Simulation summary

Ga3AsSb2 in Cmc21, orthorhombic by DFT-PBEsol → lowest optical phonon at the zone centre (negative if imaginary) 39.64 cm⁻¹, mean lattice thermal conductivity at 300 K 14.93 W/(m K), mean lattice thermal conductivity at 300 K with a single isotope of each element 15.13 W/(m K)
trirutile magnesium tantalate, ε = +1.6% along [110], all other strain components zero by MACE-MPA-0+D3(BJ) (machine-learned potential) → energy relative to the unstrained cell 3.396 meV/atom, uniaxial stress, positive in tension 5.751 GPa
ordered SiTe1.5S0.5 in C2, monoclinic by DFT-r2SCAN → hole mass (harmonic mean over directions) 0.788 m_e, highest zone-centre vibration of the computed cell 470.4 cm⁻¹, energy of mixing from SiS2 and SiTe2 in the I-42d structure 28.12 meV/atom
ordered Mg0.5Zn0.5S in P3m1, trigonal by MS2 → calculated band gap 2.9 eV
SrTiIrGa in F-43m, cubic by DFT-HSE06 → calculated smallest direct gap 1.569 eV
Fe6ZnGe in P4/mmm, tetragonal, under biaxial strain of -1.6% in the (001) plane by DFT-r2SCAN → magnetic moment 1.8 μB per atom
K2CoO2F in P-3m1, trigonal by DFT-HSE06 → elastic constant C33 217.2 GPa, elastic constant C44 56.25 GPa, Poisson's ratio (Hill average) 0.237, longitudinal speed of sound in a polycrystal 6.813 km/s, transverse speed of sound in a polycrystal 3.998 km/s, elastic Debye temperature 567.8 K
Zn2In2O5 in R3m, rhombohedral by MACE-MPA-0 (machine-learned potential) → elastic constant C44 45.74 GPa, Poisson's ratio (Hill average) 0.351, longitudinal speed of sound in a polycrystal 5.675 km/s, transverse speed of sound in a polycrystal 2.722 km/s, elastic Debye temperature 382.8 K
ordered Sn0.5Si0.5O2 in I-4, tetragonal by GAM → calculated band gap 3.2 eV
MoCuZn in P4mm, tetragonal by DFT-HSE06 → density of states within about 0.2 eV of the Fermi level 0.394 states/eV per atom
Zn2SnO4 (zinc orthostannate) in Cmmm, orthorhombic by DFT (LDA) → volume 11 Å³ per atom
SrCaAuSb in F-43m, cubic by DFT (LDA) → volume 26 Å³ per atom
Sn6STe5 in P-3m1, trigonal, under biaxial strain of -4.5% in the (10-10) plane by DFT-r2SCAN → volume 29 Å³ per atom
K2PbGeBr6 in R3, at 3 GPa by DFT-PBEsol (remark: without LO-TO splitting) → highest zone-center phonon 178 cm⁻¹
GaAl3B2P6 in P3m1, trigonal by DFT-PBEsol (remark: doubtful) → mean electronic relative permittivity 9.659, mean lattice thermal conductivity at 300 K 21.18 W/(m K), lattice thermal conductivity across the c axis at 300 K 24.94 W/(m K), lattice thermal conductivity along the c axis at 300 K 13.67 W/(m K), mean lattice thermal conductivity at 300 K with a single isotope of each element 21.46 W/(m K), long-wavelength refractive index (mean over directions) 3.108
LiIrSe2 in P-3m1, trigonal, keeping the LiIrS2 lattice by DFT-PBEsol → lowest optical phonon at the zone centre (negative if imaginary) 187.6 cm⁻¹
Y2CrN in R-3m by HSE12s → magnetic moment 0.8 μB per atom
InAlB2N4 in I-42m, tetragonal by DFT-HSE06 → calculated band gap 4.1 eV
C5N4 in R3c, rhombohedral, pressure: 2 GPa by MACE-MPA-0+D3(BJ) (machine-learned potential) (remark: without LO-TO splitting) → highest zone-center phonon 2330 cm⁻¹
TaAl2 in P6222, hexagonal, pressure: 10 GPa by rVV10 → calculated band gap 0.0 eV
MoGeAs in P3212, trigonal by DFT-PBEsol → formation energy 0.0 eV per atom
InVO2 in R-3m, rhombohedral by PBEsol+SOC → density of states within about 0.2 eV of the Fermi level 0.822 states/eV per atom, largest spin moment on one atom 1.598 μB, largest orbital moment on one atom, in size 0.047 μB
Pd5Au2Cu in I4/mmm, tetragonal by DFT-PBEsol → phonon-limited resistivity at 300 K 5 μΩ cm
NaLiSe2 in P-6m2 by DFT-PBEsol → volume 22 Å³ per atom
LuYTl2Te3S in Pm, monoclinic by PET-MAD-S 1.6 (machine-learned potential) → formation energy -1.4 eV per atom
LiRhTe2 in P-3m1 by LAK (remark: doubtful: it includes the strain energy of another functional's geometry) → formation energy -0.6 eV per atom
Cu2HgSnSe2Te2 in Fmm2, orthorhombic by DFT-PBEsol → density of states within about 0.2 eV of the Fermi level 0.107 states/eV per atom
zinc-blende ZnS in F-43m, cubic, under biaxial strain of -3% in the (111) plane by DFT-r2SCAN → mean lattice thermal conductivity at 300 K 41.29 W/(m K), lattice thermal conductivity across the c axis at 300 K 38.56 W/(m K), lattice thermal conductivity along the c axis at 300 K 46.76 W/(m K), mean lattice thermal conductivity at 300 K with a single isotope of each element 47.85 W/(m K); vs experiment: unstrained ZnS (cubic, F-43m): thermal conductivity 0.27 W/(cm K) (300 K); unstrained ZnS (zincblende, F-43m): thermal conductivity 26.5 W/(m K) (273 K), thermal conductivity 26 W/(m K) (300 K)
Sr2AlNbO6 (strontium aluminum niobate) in Fm-3m, cubic, under biaxial strain of +2% in the (111) plane by DFT-PBEsol → volume 12 Å³ per atom
Cu2NiSiSe4 in Fmm2, orthorhombic by SevenNet-0 (machine-learned potential) → volume 21 Å³ per atom
KBr3 in P-1 by DFT-HSE06 → calculated smallest direct gap 2.720 eV
Cu2TeI5Br in P1 by r²SCAN+rVV10 → volume 34 Å³ per atom